formula, space group, system, theory, remark, result
O-vacancy–H complex near the interface of Hf0.5Zr0.5O2 on SiO2 on Si(001), -, "interface 2 (first one between SiO2 and Hf0.5Zr0.5O2), 0.1 Å into a-Hf0.5Zr0.5O2", hybrid DFT (HSE06), one site in one model; the passivant doesn't stay bonded at the defect; its depth differs with its charge, "net spin magnetic moment in charge state -1 0.00 Bohr magnetons; H–O bond length, the shortest bond of the H atom, in charge state -1 0.967 Å; atomic charge of H in the intrinsic atomic orbital basis, charge state -1 0.43 e"
single Ti adatom at a close-packed step of fcc Co(100), -, -, r²SCAN+rVV10, -, "adsorption energy difference between the foot of the step and the terrace (step minus terrace, negative if the step is favored) -0.739 eV"
NO on Mo(110) with 1.8 preadsorbed CH2CHCHCH2 per nm², -, supercell area of 1.12 nm², rev-vdW-DF2, the layer rearranges into a lower form than its reference, shortest N–Mo bond length between adsorbate and surface 1.99 Å; shortest O–Mo bond length between adsorbate and surface 2.07 Å; N–O bond length in the adsorbate 1.47 Å
the gas-phase dissociation LaCp2Br → LaCp2 + Br, -, -, ωB97M-V//ωB97X-D3(BJ), not checked against measurements, bond dissociation energy at 0 K 4.83 eV
monoclinic HfO2, P21/c, "interstitial W, net spin 1 μB at charge +1 and 0 μB at charge 0", DFT (r2SCAN), the spin is unsure, ΔQ (+1/0) 2.75 amu^½ Å; maximum atomic displacement between charge states +1 and 0 0.15 Å
4H-SiC, -, "P(Si)-B(C) pair, 4H polytype, charge +1, spin 1/2, on the quasi-cubic site of C and the quasi-cubic site of Si, about C1 symmetry, nucleus: P with 3 C at 1.82 Å and 1 B at 1.87 Å, part of the defect, 1.87 Å from the atom with the most spin", DD-PBE0 on HSE06 geometries, the isotropic part lacks core polarization, ³¹P isotropic hyperfine interaction a_iso -37.9 MHz; ³¹P anisotropic hyperfine coupling constant b (A∥ = a + 2b) -1.19 MHz
Al3GaP4, No. 215, "point defect Co(Ga), ordered alloy", DFT (r2SCAN), this charge state isn't settled, QTAIM charge of the Co atom with the defect in the 0 charge state 0.55 e
Al2O3 layer on the (0001) surface of GaN, -, N atom (bonded to 2 N at 1.45 Å with an angle of 119°; 0.7 Å from the defect's centre; 3.5 Å into the GaN from the interface at the Ga face (0001) of GaN) at a Ga vacancy (charge +2; spin moment 1 μB; 3.4 Å into the GaN from the interface at the Ga face (0001) of GaN) in a stack, hybrid DFT (HSE06), one small model of the interface; the glass has partly ordered; includes a wider rearrangement of the stack; atoms move off their sites, N IAO charge (ground state) -0.06 e
wurtzite AlN, P63mc, "Li on Al's site, charge +1, spin 3/2, about C3v symmetry, nucleus: Al with 4 N at 1.87 to 1.90 Å, 1.9 Å from the atom with the most spin, mean of 6 alike", DD-PBE0 on HSE06 geometries, -, aluminum-27 nuclear quadrupole coupling eQV_zz/h 3.92 MHz; site spin magnetisation (Voronoi-cell integration) -0.003 electrons
reaction Ru(cymene)(tmm)* → Ru(cyclo[C(C(CH3)2)CHCHC(CH3)CHCH])(tmm)* + H* on Ru(0001) precovered with 7.5 CO per nm², -, "1.59 nm² cell, cymene: p-cymene, tmm: trimethylenemethane", r²SCAN+rVV10//rev-vdW-DF2, "the same calculation in rev-vdW-DF2 missed its lab check on clean surfaces' barriers; the barrier may be far too high, as the path may not begin at the reactant's lowest pose", "activation energy from the adsorbed reactant 0.77 eV; ΔΔE_TS (covered − clean, each vs. gas phase) 0.63 eV"
bare Rh(111), -, "band of the antisymmetric Si-C stretch of CH3 bonded to Si (mixed with the rock of CH3 bonded to Si; 2 modes per cell) at the reacting site after the step SiMe3(NMe2) → SiMe3* + NMe2*, 1.0 nm² cell", r²SCAN+rVV10, not checked against measurements; the product may have lower forms, absolute IR intensity A per cell (E-field perpendicular to the surface) 0.3 km/mol
AlInP2, No. 115, point defect K(i), DFT (r2SCAN), this charge state isn't settled, QTAIM charge of the K atom with the defect in the -1 charge state 0.73 e
amorphous In-Zn oxide (In:Zn = 1:1), -, "O atom (bonded to 3 In and 1 Zn; to 2 In and 1 Zn without the defect; 3.60 Å from the defect) at an O vacancy with one H 2.3 Å away (charge -1; as H on metal; the missing O was bonded to 1 In and 3 Zn; the metals nearest to the vacant site are In at 1.9 Å, Zn at 2.0 Å, Zn at 2.2 Å, Zn at 2.2 Å and In at 3.0 Å)", HSE06 on r²SCAN geometries, "such values missed their lab check; a learned potential made the glass; it may ionize in a larger cell; metals trap two of the electrons, and in HSE06 such forms are almost never as stable as charge +1", ¹⁷O quadrupolar coupling constant C_Q 2.74 MHz
amorphous ternary oxide containing gallium and zinc in a mole ratio of 2 to 1, -, "Ga atom (bonded to 4 O; 3.78 Å from the defect) at interstitial H (charge -1; as H on metal; nearest metals Ga at 1.7 Å, Ga at 1.8 Å, Zn at 2.7 Å, Zn at 3.0 Å and Ga at 3.1 Å)", LAK on r²SCAN geometries, such values missed their lab check; a learned potential made the glass; usually not the lowest form at this charge, ⁷¹Ga quadrupole coupling C_Q (eQV_zz/h) -16.1 MHz
fluorinated (110)-oriented rutile SnO2 with a surface fluorine concentration of 9.3 atoms nm⁻², -, "reaction Sn(DME)* + 4 F* → Sn vacancy + SnF4(DME)(g) (DME = 1,2-dimethoxyethane) at a top Sn atom (originally bonded to 5 O and 1 F), 1.29 nm² supercell", HSE06-D3(BJ)//r²SCAN+rVV10, not checked against measurements; a state may be metastable; sensitive to the slab's thickness, desorption energy of the volatile etch product 3.27 eV
TiN, Fm-3m, "Ga on N's site, rich limits set by the pure elements or spontaneous vacancies, ignoring other compounds", PBEsol on r²SCAN geometries, not checked against measurements, "defect formation energy of dissolved Ga, Ti-rich chemical potentials, bulk Ga reference 4.56 eV; defect formation energy of dissolved Ga, N-rich chemical potentials, bulk Ga reference 7.10 eV"
diamond(001)-(2×1):H, -, "reaction SiH3(g) + H* → SiH4(g) (abstraction by a radical) at a surface C atom, 1.01 nm² supercell", rev-vdW-DF2//r²SCAN+rVV10, not checked against measurements, "precursor-state adsorption energy before reaction (negative = bound) -0.17 eV; energy of the separated products relative to the separated reactants 0.64 eV; product-complex energy relative to the separated reactants (products adsorbed, not yet desorbed) 0.42 eV; energy required to desorb the gaseous product 0.22 eV"
interstitial H at the coincidence interface of IrAl(110) with O-terminated α-quartz SiO2(0001), -, "area per solute 1.27 nm², supercell with 10:6 surface cells, rotation angle 0°, in-plane strains in SiO2 of 1.4% and -0.6%", DFT (PBEsol), "not checked against measurements; an idealized interface, with no sites tried inside the SiO2; the partner has distorted", energy of the solute at its most stable segregation site minus that at an interstitial site in bulk IrAl -2.48 eV
"alpha-cristobalite SiO2 (101) surface, single silanol coverage 4.9 /nm²", -, "reaction O-Ni(EtCp)* + H2O → O-Ni(OH)* + EtCpH (co-reactant's ligand exchange; following O-H* + Ni(EtCp)2 → O-Ni(EtCp)* + EtCpH; the grafted Ni is bonded to one O and one OH of the surface), 1.63 nm² supercell", RPBE//r²SCAN+rVV10, not checked against measurements, "precursor-state adsorption energy before reaction (negative = bound) -0.44 eV; energy of the separated products relative to the separated reactants 0.39 eV; product-complex energy relative to the separated reactants (products adsorbed, not yet desorbed) 0.45 eV; energy required to desorb the gaseous product -0.06 eV"
m-phase Hf0.5Zr0.5O2 (P21/c) containing yttrium at 3.12% and phosphorus at 3.12% of all cations, -, "fully relaxed, single Hf15Zr15YPO64 SQS", hybrid DFT (HSE06), not checked against measurements, shortest cell edge in the pseudocubic setting 5.164 Å; intermediate pseudocubic lattice parameter 5.167 Å; longest pseudocubic axis 5.337 Å
splitting of SiH3CH3* into CH3* and SiH3* on the Mo5Si3(110) surface with silicon as the outermost layer, -, -, r²SCAN+rVV10//rev-vdW-DF2, the same calculation in rev-vdW-DF2 missed its lab check; it probably has a faster way to split, "activation energy from the adsorbed reactant 1.87 eV; apparent activation barrier, referenced to the gas-phase reactant 0.49 eV"
adsorbed CH3CHCH2 on the Al/Cu-terminated (001) facet of the η2 phase of CuAl (lattice parameters a > c > b), -, -, rev-vdW-DF2, this method missed its lab check on binding energies, Gibbs adsorption energy within the harmonic approximation at 200 °C and 10 Pa 0.04 eV; Gibbs adsorption energy within the harmonic approximation at 300 °C and 10 Pa 0.31 eV; Gibbs adsorption energy within the harmonic approximation at 400 °C and 10 Pa 0.58 eV
the reaction Zr(cyclo[CCHCHCHCH])(CH3)2(Cp)* → Zr(CH3)2(Cp)* + cyclo[CCHCHCHCH]* on Al-terminated D023-ZrAl3(110), -, -, harmonic transition-state theory on RPBE//rev-vdW-DF2, no saddle was found on the path, "200 °C forward rate constant, log10(k/s⁻¹) 7.1; 300 °C forward rate constant, log10(k/s⁻¹) 8.2; 400 °C forward rate constant, log10(k/s⁻¹) 8.9; log10(k_rev/s⁻¹) at 300 °C, per site at unit coverages 8.8"
amorphous In-Zn oxide (In:Zn = 1:5), -, "Zn atom (bonded to 4 O; 3.45 Å from the defect) at an O vacancy holding one H (charge +1; as H on metal; the missing O was bonded to 1 In and 3 Zn; nearest metals Zn at 2.0 Å, Zn at 2.2 Å, In at 2.6 Å, Zn at 2.7 Å and Zn at 3.2 Å)", DFT (r2SCAN), "not checked against measurements; a learned potential made the glass; without the cell's charged background, about 0.2 eV higher per unit of positive charge; with the core hole its sign may differ", "initial-state chemical shift of the Zn 1s binding energy from its mean in the defect-free film -0.05 eV; Zn 1s binding energy shift in the initial-state approximation, relative to the same atom without the defect 0.10 eV"